Simulation summary

[r2SCAN] NbCo4Ga3 in R-3m: states at the Fermi level = 0.38 per eV per atom
[r2SCAN] La6Mg23Se in Fm-3m, cubic: states at the Fermi level = 0.67 per eV per atom
[r2SCAN+rVV10] Cr2Te4Zn in Fd-3m, cubic: states at the Fermi level = 0.023 per eV per atom
[r2SCAN] Ir3Nb3Rh2 in Pmmm, orthorhombic: states at the Fermi level = 0.76 per eV per atom